Calculated properties

| Compound | Space group | Case | Method | Remark | Result |
|---|---|---|---|---|---|
| triclinic NiV4P6O24 | P-1 | temperature: 300 | r²SCAN+U | without scattering by spins | largest eigenvalue of κ_lat (r2SCAN+U, phonon BTE, T = 300 K) 4.24 W/(m·K); r2SCAN+U BTE mean phonon thermal conductivity at room temperature neglecting phonon-isotope scattering 3.45 W/(m·K); lattice thermal conductivity along the a axis at room temperature from the Boltzmann transport equation with r2SCAN+U 3.40 W/(m·K); lattice thermal conductivity along the b axis at room temperature (BTE, r2SCAN+U) 2.89 W/(m·K); phonon thermal conductivity in the c direction at room temperature from the BTE with r2SCAN+U force constants 3.49 W/(m·K) |
| monoclinic V2CuCaO7 | P2_1/c | temperature: 300 | r²SCAN+U | without scattering by spins | largest eigenvalue of κ_lat (r2SCAN+U, phonon BTE, T = 300 K) 2.46 W/(m·K); r2SCAN+U BTE mean phonon thermal conductivity at room temperature neglecting phonon-isotope scattering 1.99 W/(m·K); lattice thermal conductivity along the a axis at room temperature from the Boltzmann transport equation with r2SCAN+U 1.96 W/(m·K); lattice thermal conductivity along the b axis at room temperature (BTE, r2SCAN+U) 2.19 W/(m·K); phonon thermal conductivity in the c direction at room temperature from the BTE with r2SCAN+U force constants 1.71 W/(m·K) |
| monoclinic FeMgGe2O6 | C2/c | temperature: 300 | r²SCAN+U | without scattering by spins | largest eigenvalue of κ_lat (r2SCAN+U, phonon BTE, T = 300 K) 12.45 W/(m·K); r2SCAN+U BTE mean phonon thermal conductivity at room temperature neglecting phonon-isotope scattering 8.97 W/(m·K); lattice thermal conductivity along the a axis at room temperature from the Boltzmann transport equation with r2SCAN+U 7.31 W/(m·K); lattice thermal conductivity along the b axis at room temperature (BTE, r2SCAN+U) 7.25 W/(m·K); phonon thermal conductivity in the c direction at room temperature from the BTE with r2SCAN+U force constants 11.09 W/(m·K) |
| orthorhombic Fe3CaO5 | Cmcm | temperature: 300 | r²SCAN+U | without scattering by spins | largest eigenvalue of κ_lat (r2SCAN+U, phonon BTE, T = 300 K) 7.49 W/(m·K); r2SCAN+U BTE mean phonon thermal conductivity at room temperature neglecting phonon-isotope scattering 5.84 W/(m·K); lattice thermal conductivity along the a axis at room temperature from the Boltzmann transport equation with r2SCAN+U 7.49 W/(m·K); lattice thermal conductivity along the b axis at room temperature (BTE, r2SCAN+U) 5.37 W/(m·K); phonon thermal conductivity in the c direction at room temperature from the BTE with r2SCAN+U force constants 4.61 W/(m·K) |
| orthorhombic V2Ni3O8 | Cmce | temperature: 300 | r²SCAN+U | without scattering by spins | largest eigenvalue of κ_lat (r2SCAN+U, phonon BTE, T = 300 K) 13.94 W/(m·K); r2SCAN+U BTE mean phonon thermal conductivity at room temperature neglecting phonon-isotope scattering 12.58 W/(m·K); lattice thermal conductivity along the a axis at room temperature from the Boltzmann transport equation with r2SCAN+U 12.93 W/(m·K); lattice thermal conductivity along the b axis at room temperature (BTE, r2SCAN+U) 10.57 W/(m·K); phonon thermal conductivity in the c direction at room temperature from the BTE with r2SCAN+U force constants 13.94 W/(m·K) |
| orthorhombic MoLaO3 | Pnma | temperature: 300 | r²SCAN+U | without scattering by spins | largest eigenvalue of κ_lat (r2SCAN+U, phonon BTE, T = 300 K) 5.39 W/(m·K); r2SCAN+U BTE mean phonon thermal conductivity at room temperature neglecting phonon-isotope scattering 5.29 W/(m·K); lattice thermal conductivity along the a axis at room temperature from the Boltzmann transport equation with r2SCAN+U 5.29 W/(m·K); lattice thermal conductivity along the b axis at room temperature (BTE, r2SCAN+U) 5.02 W/(m·K); phonon thermal conductivity in the c direction at room temperature from the BTE with r2SCAN+U force constants 5.39 W/(m·K) |
| orthorhombic V2ZrO4 | Cmmm | temperature: 300 | r²SCAN+U | without scattering by spins | largest eigenvalue of κ_lat (r2SCAN+U, phonon BTE, T = 300 K) 27.15 W/(m·K); r2SCAN+U BTE mean phonon thermal conductivity at room temperature neglecting phonon-isotope scattering 16.17 W/(m·K); lattice thermal conductivity along the a axis at room temperature from the Boltzmann transport equation with r2SCAN+U 10.27 W/(m·K); lattice thermal conductivity along the b axis at room temperature (BTE, r2SCAN+U) 10.42 W/(m·K); phonon thermal conductivity in the c direction at room temperature from the BTE with r2SCAN+U force constants 27.15 W/(m·K) |
| FeIrO4 | P2/c | temperature: 300 | r²SCAN+U | without scattering by electrons or spins; metallic, and in good metals electrons carry most of the heat; the lattice part leaves out scattering by electrons, so may be too high | largest eigenvalue of κ_lat (r2SCAN+U, phonon BTE, T = 300 K) 17.12 W/(m·K); r2SCAN+U BTE mean phonon thermal conductivity at room temperature neglecting phonon-isotope scattering 13.53 W/(m·K); lattice thermal conductivity along the a axis at room temperature from the Boltzmann transport equation with r2SCAN+U 11.83 W/(m·K); lattice thermal conductivity along the b axis at room temperature (BTE, r2SCAN+U) 11.86 W/(m·K); phonon thermal conductivity in the c direction at room temperature from the BTE with r2SCAN+U force constants 16.72 W/(m·K) |
| Al2VO5 | C2/c | temperature: 300 | r²SCAN+U | without scattering by spins | largest eigenvalue of κ_lat (r2SCAN+U, phonon BTE, T = 300 K) 15.84 W/(m·K); r2SCAN+U BTE mean phonon thermal conductivity at room temperature neglecting phonon-isotope scattering 14.91 W/(m·K); lattice thermal conductivity along the a axis at room temperature from the Boltzmann transport equation with r2SCAN+U 14.51 W/(m·K); lattice thermal conductivity along the b axis at room temperature (BTE, r2SCAN+U) 14.43 W/(m·K); phonon thermal conductivity in the c direction at room temperature from the BTE with r2SCAN+U force constants 15.44 W/(m·K) |
| monoclinic VCa2O3 | C2/m | temperature: 300 | r²SCAN+U | without scattering by spins | largest eigenvalue of κ_lat (r2SCAN+U, phonon BTE, T = 300 K) 22.08 W/(m·K); r2SCAN+U BTE mean phonon thermal conductivity at room temperature neglecting phonon-isotope scattering 20.90 W/(m·K); lattice thermal conductivity along the a axis at room temperature from the Boltzmann transport equation with r2SCAN+U 21.78 W/(m·K); lattice thermal conductivity along the b axis at room temperature (BTE, r2SCAN+U) 19.97 W/(m·K); phonon thermal conductivity in the c direction at room temperature from the BTE with r2SCAN+U force constants 20.71 W/(m·K) |
| triclinic CuGd3O6 | P-1 | temperature: 300, grain: 50 | r²SCAN+U | without scattering by spins | largest eigenvalue of κ_lat (r2SCAN+U, phonon BTE, T = 300 K) 4.12 W/(m·K); r2SCAN+U BTE mean phonon thermal conductivity at room temperature neglecting phonon-isotope scattering 3.71 W/(m·K); lattice thermal conductivity along the a axis at room temperature from the Boltzmann transport equation with r2SCAN+U 4.02 W/(m·K); lattice thermal conductivity along the b axis at room temperature (BTE, r2SCAN+U) 3.97 W/(m·K); phonon thermal conductivity in the c direction at room temperature from the BTE with r2SCAN+U force constants 3.16 W/(m·K) |
| orthorhombic NiCu2TeO6 | Ibca | temperature: 300 | r²SCAN+U | without scattering by spins | largest eigenvalue of κ_lat (r2SCAN+U, phonon BTE, T = 300 K) 1.69 W/(m·K); r2SCAN+U BTE mean phonon thermal conductivity at room temperature neglecting phonon-isotope scattering 1.66 W/(m·K); lattice thermal conductivity along the a axis at room temperature from the Boltzmann transport equation with r2SCAN+U 1.65 W/(m·K); lattice thermal conductivity along the b axis at room temperature (BTE, r2SCAN+U) 1.63 W/(m·K); phonon thermal conductivity in the c direction at room temperature from the BTE with r2SCAN+U force constants 1.69 W/(m·K) |
| monoclinic NbMnLaCaO6 | P2_1 | temperature: 300 | r²SCAN+U | without scattering by spins | largest eigenvalue of κ_lat (r2SCAN+U, phonon BTE, T = 300 K) 2.84 W/(m·K); r2SCAN+U BTE mean phonon thermal conductivity at room temperature neglecting phonon-isotope scattering 2.66 W/(m·K); lattice thermal conductivity along the a axis at room temperature from the Boltzmann transport equation with r2SCAN+U 2.81 W/(m·K); lattice thermal conductivity along the b axis at room temperature (BTE, r2SCAN+U) 2.61 W/(m·K); phonon thermal conductivity in the c direction at room temperature from the BTE with r2SCAN+U force constants 2.57 W/(m·K) |
| monoclinic W2GaNaO8 | C2/c | temperature: 300 | r²SCAN+U | - | largest eigenvalue of κ_lat (r2SCAN+U, phonon BTE, T = 300 K) 7.38 W/(m·K); r2SCAN+U BTE mean phonon thermal conductivity at room temperature neglecting phonon-isotope scattering 4.53 W/(m·K); r2SCAN+U BTE 4ph share of heat-carrying phonon scattering at room temperature 4.5 %; MFP above which phonons contribute half of κL at room temperature from the Boltzmann transport equation with r²SCAN+U 28.4 nm; lattice thermal conductivity along the a axis at room temperature from the Boltzmann transport equation with r2SCAN+U 3.69 W/(m·K); lattice thermal conductivity along the b axis at room temperature (BTE, r2SCAN+U) 2.50 W/(m·K) |
| monoclinic VMg2O3 | C2/m | temperature: 300 | r²SCAN+U | without scattering by spins | largest eigenvalue of κ_lat (r2SCAN+U, phonon BTE, T = 300 K) 27.25 W/(m·K); r2SCAN+U BTE mean phonon thermal conductivity at room temperature neglecting phonon-isotope scattering 25.70 W/(m·K); lattice thermal conductivity along the a axis at room temperature from the Boltzmann transport equation with r2SCAN+U 26.51 W/(m·K); lattice thermal conductivity along the b axis at room temperature (BTE, r2SCAN+U) 21.84 W/(m·K); phonon thermal conductivity in the c direction at room temperature from the BTE with r2SCAN+U force constants 26.45 W/(m·K) |
| spinel TiMn2O4 | Fd-3m | temperature: 300, grain: 50 | r²SCAN+U | without scattering by spins | largest eigenvalue of κ_lat (r2SCAN+U, phonon BTE, T = 300 K) 11.06 W/(m·K); r2SCAN+U BTE mean phonon thermal conductivity at room temperature neglecting phonon-isotope scattering 11.07 W/(m·K); lattice thermal conductivity along the a axis at room temperature from the Boltzmann transport equation with r2SCAN+U 11.06 W/(m·K); lattice thermal conductivity along the b axis at room temperature (BTE, r2SCAN+U) 11.06 W/(m·K); phonon thermal conductivity in the c direction at room temperature from the BTE with r2SCAN+U force constants 11.06 W/(m·K) |
| monoclinic Mn2Li3Cl8 | P2/c | temperature: 300 | r²SCAN+U+rVV10 | without scattering by spins | largest eigenvalue of κ_lat (r2SCAN+U, phonon BTE, T = 300 K) 1.69 W/(m·K); r2SCAN+U BTE mean phonon thermal conductivity at room temperature neglecting phonon-isotope scattering 1.25 W/(m·K); lattice thermal conductivity along the a axis at room temperature from the Boltzmann transport equation with r2SCAN+U 0.72 W/(m·K); lattice thermal conductivity along the b axis at room temperature (BTE, r2SCAN+U) 1.69 W/(m·K); phonon thermal conductivity in the c direction at room temperature from the BTE with r2SCAN+U force constants 1.32 W/(m·K) |
| tetragonal FeSbO4 | I4_1md | temperature: 300 | r²SCAN+U | without scattering by spins | largest eigenvalue of κ_lat (r2SCAN+U, phonon BTE, T = 300 K) 24.21 W/(m·K); r2SCAN+U BTE mean phonon thermal conductivity at room temperature neglecting phonon-isotope scattering 22.47 W/(m·K); lattice thermal conductivity along the a axis at room temperature from the Boltzmann transport equation with r2SCAN+U 21.42 W/(m·K); lattice thermal conductivity along the b axis at room temperature (BTE, r2SCAN+U) 21.42 W/(m·K); phonon thermal conductivity in the c direction at room temperature from the BTE with r2SCAN+U force constants 24.21 W/(m·K) |
| monoclinic MnCuCl3 | C2/m | temperature: 300 | r²SCAN+U+rVV10 | without scattering by spins | largest eigenvalue of κ_lat (r2SCAN+U, phonon BTE, T = 300 K) 1.81 W/(m·K); r2SCAN+U BTE mean phonon thermal conductivity at room temperature neglecting phonon-isotope scattering 1.41 W/(m·K); lattice thermal conductivity along the a axis at room temperature from the Boltzmann transport equation with r2SCAN+U 1.81 W/(m·K); lattice thermal conductivity along the b axis at room temperature (BTE, r2SCAN+U) 1.74 W/(m·K); phonon thermal conductivity in the c direction at room temperature from the BTE with r2SCAN+U force constants 0.81 W/(m·K) |
| O1-NiO2 | P-3m1 | - | r²SCAN+U+rVV10 | - | largest eigenvalue of κ_lat (r2SCAN+U, phonon BTE, T = 300 K) 416.44 W/(m·K) |
| monoclinic LiTiHAs2O8 | Pc | temperature: 300 | r²SCAN+U | - | largest eigenvalue of κ_lat (r2SCAN+U, phonon BTE, T = 300 K) 2.06 W/(m·K); r2SCAN+U BTE mean phonon thermal conductivity at room temperature neglecting phonon-isotope scattering 1.74 W/(m·K); r2SCAN+U BTE 4ph share of heat-carrying phonon scattering at room temperature 30.0 %; MFP above which phonons contribute half of κL at room temperature from the Boltzmann transport equation with r²SCAN+U 6.4 nm; lattice thermal conductivity along the a axis at room temperature from the Boltzmann transport equation with r2SCAN+U 2.01 W/(m·K); lattice thermal conductivity along the b axis at room temperature (BTE, r2SCAN+U) 1.62 W/(m·K) |
| monoclinic Ti2CuO5 | C2/c | temperature: 300, grain: 1 | r²SCAN+U | without scattering by spins | largest eigenvalue of κ_lat (r2SCAN+U, phonon BTE, T = 300 K) 6.70 W/(m·K); r2SCAN+U BTE mean phonon thermal conductivity at room temperature neglecting phonon-isotope scattering 5.45 W/(m·K); lattice thermal conductivity along the a axis at room temperature from the Boltzmann transport equation with r2SCAN+U 5.07 W/(m·K); lattice thermal conductivity along the b axis at room temperature (BTE, r2SCAN+U) 4.84 W/(m·K); phonon thermal conductivity in the c direction at room temperature from the BTE with r2SCAN+U force constants 6.69 W/(m·K) |
| monoclinic VCr2Li3O6 | C2/m | temperature: 300 | r²SCAN+U | without scattering by spins | largest eigenvalue of κ_lat (r2SCAN+U, phonon BTE, T = 300 K) 11.41 W/(m·K); r2SCAN+U BTE mean phonon thermal conductivity at room temperature neglecting phonon-isotope scattering 9.37 W/(m·K); lattice thermal conductivity along the a axis at room temperature from the Boltzmann transport equation with r2SCAN+U 11.41 W/(m·K); lattice thermal conductivity along the b axis at room temperature (BTE, r2SCAN+U) 10.75 W/(m·K); phonon thermal conductivity in the c direction at room temperature from the BTE with r2SCAN+U force constants 6.37 W/(m·K) |
| orthorhombic Ca2PN3 | Cmce | - | r²SCAN+U+rVV10 | - | largest eigenvalue of κ_lat (r2SCAN+U, phonon BTE, T = 300 K) 9.98 W/(m·K) |
| NiAsO3 | P-31m | temperature: 300, grain: 50 | r²SCAN+U | without scattering by spins | largest eigenvalue of κ_lat (r2SCAN+U, phonon BTE, T = 300 K) 21.25 W/(m·K); r2SCAN+U BTE mean phonon thermal conductivity at room temperature neglecting phonon-isotope scattering 19.26 W/(m·K); lattice thermal conductivity along the a axis at room temperature from the Boltzmann transport equation with r2SCAN+U 21.25 W/(m·K); lattice thermal conductivity along the b axis at room temperature (BTE, r2SCAN+U) 21.25 W/(m·K); phonon thermal conductivity in the c direction at room temperature from the BTE with r2SCAN+U force constants 14.77 W/(m·K) |
| triclinic V2Lu2O7 | P-1 | temperature: 300 | r²SCAN+U | without scattering by spins | largest eigenvalue of κ_lat (r2SCAN+U, phonon BTE, T = 300 K) 7.07 W/(m·K); r2SCAN+U BTE mean phonon thermal conductivity at room temperature neglecting phonon-isotope scattering 6.37 W/(m·K); lattice thermal conductivity along the a axis at room temperature from the Boltzmann transport equation with r2SCAN+U 6.27 W/(m·K); lattice thermal conductivity along the b axis at room temperature (BTE, r2SCAN+U) 6.23 W/(m·K); phonon thermal conductivity in the c direction at room temperature from the BTE with r2SCAN+U force constants 6.11 W/(m·K) |
| monoclinic Ti3Ca2O8 | C2/m | - | r²SCAN+U+rVV10 | - | largest eigenvalue of κ_lat (r2SCAN+U, phonon BTE, T = 300 K) 6.08 W/(m·K); increase in lattice thermal conductivity on full isotopic purification at room temperature (dispersion-corrected r2SCAN+U) 0.32 % |
| LiNiVO4 | P4122 | temperature: 300 | r²SCAN+U | without scattering by spins | largest eigenvalue of κ_lat (r2SCAN+U, phonon BTE, T = 300 K) 6.49 W/(m·K); r2SCAN+U BTE mean phonon thermal conductivity at room temperature neglecting phonon-isotope scattering 6.41 W/(m·K); lattice thermal conductivity along the a axis at room temperature from the Boltzmann transport equation with r2SCAN+U 6.31 W/(m·K); lattice thermal conductivity along the b axis at room temperature (BTE, r2SCAN+U) 6.31 W/(m·K); phonon thermal conductivity in the c direction at room temperature from the BTE with r2SCAN+U force constants 6.49 W/(m·K) |
| murdochite-type Ni6MnO8 | Fm-3m | temperature: 300 | r²SCAN+U | without scattering by spins | largest eigenvalue of κ_lat (r2SCAN+U, phonon BTE, T = 300 K) 16.63 W/(m·K); r2SCAN+U BTE mean phonon thermal conductivity at room temperature neglecting phonon-isotope scattering 16.89 W/(m·K); lattice thermal conductivity along the a axis at room temperature from the Boltzmann transport equation with r2SCAN+U 16.63 W/(m·K); lattice thermal conductivity along the b axis at room temperature (BTE, r2SCAN+U) 16.63 W/(m·K); phonon thermal conductivity in the c direction at room temperature from the BTE with r2SCAN+U force constants 16.63 W/(m·K) |
| monoclinic VAlSe2O8 | P2_1/c | temperature: 300 | r²SCAN+U+rVV10 | - | largest eigenvalue of κ_lat (r2SCAN+U, phonon BTE, T = 300 K) 3.94 W/(m·K); r2SCAN+U BTE mean phonon thermal conductivity at room temperature neglecting phonon-isotope scattering 3.06 W/(m·K); r2SCAN+U BTE 4ph share of heat-carrying phonon scattering at room temperature 7.0 %; MFP above which phonons contribute half of κL at room temperature from the Boltzmann transport equation with r²SCAN+U 29.3 nm; lattice thermal conductivity along the a axis at room temperature from the Boltzmann transport equation with r2SCAN+U 2.25 W/(m·K); lattice thermal conductivity along the b axis at room temperature (BTE, r2SCAN+U) 3.94 W/(m·K) |
| monoclinic VHfO4 | P2/c | temperature: 300 | r²SCAN+U | without scattering by spins | largest eigenvalue of κ_lat (r2SCAN+U, phonon BTE, T = 300 K) 9.72 W/(m·K); r2SCAN+U BTE mean phonon thermal conductivity at room temperature neglecting phonon-isotope scattering 8.32 W/(m·K); lattice thermal conductivity along the a axis at room temperature from the Boltzmann transport equation with r2SCAN+U 9.57 W/(m·K); lattice thermal conductivity along the b axis at room temperature (BTE, r2SCAN+U) 6.02 W/(m·K); phonon thermal conductivity in the c direction at room temperature from the BTE with r2SCAN+U force constants 9.24 W/(m·K) |
| monoclinic CuAg2GeO4 | C2/m | temperature: 300 | r²SCAN+U | without scattering by spins | largest eigenvalue of κ_lat (r2SCAN+U, phonon BTE, T = 300 K) 20.00 W/(m·K); r2SCAN+U BTE mean phonon thermal conductivity at room temperature neglecting phonon-isotope scattering 14.98 W/(m·K); lattice thermal conductivity along the a axis at room temperature from the Boltzmann transport equation with r2SCAN+U 16.32 W/(m·K); lattice thermal conductivity along the b axis at room temperature (BTE, r2SCAN+U) 20.00 W/(m·K); phonon thermal conductivity in the c direction at room temperature from the BTE with r2SCAN+U force constants 7.24 W/(m·K) |